Calculated properties

hydrogen interstitial (H_i) in low-density amorphous InGaZnO4, density 5.24 g/cc, 168-atom sample no. 5
functional: HSE06 (relaxed in HSE06) + transition-state theory with r2SCAN prefactors
remark: a learned potential made the glass; the activation energy is too high, to judge by measurements
log10 of the effective defect diffusivity in cm²/s at 100 °C, Fermi level at the conduction band minimum, including trapping at charge -1: -15.8
log10 of the effective defect diffusivity in cm²/s at 200 °C, Fermi level at the conduction band minimum, including trapping at charge -1: -12.8
log10 of the effective defect diffusivity in cm²/s at 300 °C, Fermi level at the conduction band minimum, including trapping at charge -1: -11.0
log10 of the effective defect diffusivity in cm²/s at 400 °C, Fermi level at the conduction band minimum, including trapping at charge -1: -9.7